Computed values

Q: What does r2SCAN+rVV10 give for a single adsorbed ruthenium atom on (111)-oriented iridium strained 3% in biaxial tension (remark: functionals disagree on its spin)?
A: The adatom–Ir bond length (shortest) at the most stable site is 2.39 Å, the vertical distance above the outermost atom of the clean surface, at the minimum-energy site is 1.55 Å, the Bader charge at the preferred adsorption site is 0.28 e, the abs(μ_spin) on the adatom (Hirshfeld, lowest site) is 1.62 μB and the hcp−fcc hollow-site energy difference is -0.200 eV.